Calculated properties

transition state of the gas-phase reaction Ru(C2H5)Cp(CO)2 + SiCl(OSiH3)3 → Ru(C2H5)Cl(CO)2 + Si(OSiH3)3(cyclo[CHCHCHCHCH]), singlet path; second reactant: a molecular model of a chloride; surface modeled: silica by ωB97X-D3(BJ) -> interatomic distance R(Ru-C) of the cleaving bond 2.25 angstrom, bond order (Mayer) of the Ru–C bond undergoing cleavage 1.56, interatomic distance R(Si-Cl) of the cleaving bond 2.76 angstrom, bond order (Mayer) of the Si–Cl bond undergoing cleavage 0.34, forming Ru–Cl bond length 3.34 angstrom, Mayer bond order between the bond-forming Ru and Cl atoms 0.12